monoclinic SrNb₂O₆, Oᵢ defect by r2SCAN with HSE06 band edges (remark: further charges may be stable) => unpaired electron count at charge +3 1, unpaired electron count at charge +2 0.00, unpaired electron count at charge 0 0.00, unpaired electron count at charge -2 0.00
TeO3 (Pnna), (010) surface, ending in half a plane of O over O and Te by r²SCAN => occupied surface-state energy relative to the VBM 0.96 eV, mean in-plane tensile surface stress -0.7 N/m
BaCuSeF (P4/nmm), Cu vacancy by r2SCAN with HSE06 band edges => transition level ε(0/1−) measured from the VBM 0.10 eV, transition level ε(0/1−) measured down from the CBM 2.45 eV
monoclinic Tl₂FeCl₂F₂ (C2/m, No. 12) by r2SCAN+U+rVV10 => ΔHf -1.7 eV/atom
orthorhombic V₅Si (Cmmm, No. 65), (001) facet, outermost layer 3 V, subsurface V₂Si by r²SCAN => electron work function 4.3 eV
2H-WSe₂, Re_{W}-O_{Se} associate by HSE06 (remark: the donor level of Re_W is probably too deep) => binding energy (positive means attraction) for (O_{Se}-Re_{W})[1+] formed from O_{Se}[0] + Re_{W}[1+] -0.28 eV, binding energy (positive means attraction) for (O_{Se}-Re_{W})[0] formed from O_{Se}[0] + Re_{W}[0] -0.13 eV, binding energy (positive means attraction) for (O_{Se}-Re_{W})[1−] formed from O_{Se}[0] + Re_{W}[1−] -0.15 eV
trigonal Sm₂O₂(CN₂) (P-3m1, No. 164), Oᵢ defect by r2SCAN with HSE06 band edges (remark: 4f levels left out) => transition level ε(0/2−) measured from the VBM 1.96 eV, transition level ε(0/2−) measured down from the CBM 3.09 eV
Sr3Al3Ge2SbO14 (P321), Sb vacancy by r2SCAN with HSE06 band edges (remark: further charges may be stable) => transition level ε(0/1−) measured from the VBM 1.90 eV, transition level ε(0/1−) measured down from the CBM 3.57 eV, transition level ε(4−/5−) measured from the VBM 4.28 eV, transition level ε(4−/5−) measured down from the CBM 1.19 eV
Hf2Zr3P2Te4 (R-3m) by r2SCAN+rVV10 => single-layer thickness (outermost atoms, center to center) 17.14 Å, monolayer strain on release from the crystal 0.0 %, layer-to-layer distance in the crystal 20.50 Å, minimum interlayer atom–atom distance 4.01 Å
Ag2TeCl6 (R-3) by r2SCAN+rVV10 => exfoliation energy per unit area 13.0 meV/Å², exfoliation energy per atom 57 meV atom⁻¹, monolayer IP 7.08 eV
monoclinic Pb₄O₂SBr₂ (C2/m, No. 12) by r2SCAN+rVV10 => closest Pb–O contact distance 2.25 Å, closest Pb–S contact distance 2.85 Å, closest Pb–Br contact distance 3.19 Å
cubic Zr₆Ru₇Al₁₆ (Fm-3m, No. 225), (111) facet, outermost layer 3 Al, subsurface Ru₄Al₂ by r²SCAN => electron work function 4.4 eV
ilmenite-type AgSbO₃, (0001) facet, outermost layer Ag, subsurface 3 O, from the bulk band edges by r²SCAN => E_vac − E_CBM 4.8 eV
monoclinic YSc₂Te₄ (C2/m, No. 12), (001) facet, outermost layer Sc, subsurface Te and, on the other side, outermost layer Te, subsurface Y by r2SCAN+rVV10 => averaged surface energy E_surf 0.93 J/m^2, tensile surface stress averaged over both faces and all in-plane directions 0.3 N/m
tetragonal CaAuZnSi₂ (I-4m2, No. 119), (112) facet, outermost layer Si, subsurface CaAuZn by r²SCAN => change in distance of the outermost Si atoms from the slab midplane on relaxation 0.08 Å
beta-Ga2O3 (C2/m), Li on Ga's site next to Zr on Ga's site by HSE06 (remark: shallow levels aren't counted) => highest stable charge state 2 e, min. stable charge state -1 e